Simulation summary

Q: What does HISS give for Pd2NiAu (10-10) (R-3m) (4.8 Å thick layer)?
A: The theoretical band gap E_g is 0.00 eV.

Q: What does DFT-PBEsol give for the neutral rhodium vacancy (site 1 of 2) in BaRh3Ge2 (Imma) (36-atom supercell, referenced to the pure elements) (remark: doubtful)?
A: The E_f is 1.26 eV.

Task: estimate the r2SCAN+D3(BJ) result for chlorine incorporated on the tellurium sublattice in Zr4S2Se5Te (P3m1) (1 in every 4 substituted).
Answer: lattice constant a 3.763 angstrom, unit-cell parameter c 24.69 angstrom, doped-site bond distance d_avg, averaged over the 3 nearest neighbours 2.670 angstrom and volume change per atom -0.812 %

Q: What does PBE0+SOC give for Cu2CdSnS2Se2 (C2)?
A: The theoretical E_LUMO − E_HOMO is 1.611 eV.

Task: estimate the DFT-PBEsol result for TiMnIrZn (F-43m).
Answer: C12 174.6 GPa, C44 123.2 GPa, maximum local spin moment 2.295 μB, ν_VRH 0.334, polycrystalline longitudinal sound velocity 5.136 km/s and transverse acoustic velocity v_T in polycrystalline form 2.562 km/s

Task: estimate the LDA (VWN) result for neutral antisite manganese on the gold sublattice (site 2 of 3) in MnAu5Cu2 (Pbam) (supercell size: 32 atoms).
Answer: DOS within ~0.4 eV of E_F 0.419 states/eV per atom, spin polarization P close to the Fermi level -30.63 %, total magnetic moment per cell 20.56 μB and maximum local spin moment 3.864 μB

Q: What does DFT-PBEsol give for Cs4Li4SeS3 (Cm) (remark: doubtful: it relaxed to a cell whose proportions differ from the given one's by over 8%)?
A: The formation energy per atom is -1.03 eV atom⁻¹.

Task: estimate the DFT-PBEsol result for LuPdAl (10-10) (P-62m) (18.6 Å thick layer).
Answer: E_vac − E_F 3.46 eV